Q: What does r2SCAN+rVV10 give for AlMe2Cl adsorbed on a free monolayer of h-BN (coverage 0.74 per nm², intact)?
A: The shortest bond from adsorbate Al to surface N is 2.35 Å, the maximum change in Al–Cl bond length upon adsorption is 0.036 Å and the maximum change in Al–C bond length upon adsorption is 0.015 Å.

Task: estimate the vdW-DF2 result for AlHMe2 adsorbed on bare TiN(100) (coverage 0.86 per nm², intact).
Answer: shortest bond from adsorbate Al to surface N 1.96 Å

Task: estimate the r2SCAN+rVV10 result for AlMe3 adsorbed on β-Si3N4(0001) with 6.0 NH2 and 6.0 NH per nm² (coverage 0.67 per nm², intact).
Answer: shortest bond from adsorbate Al to surface N 2.03 Å and maximum change in Al–C bond length upon adsorption 0.036 Å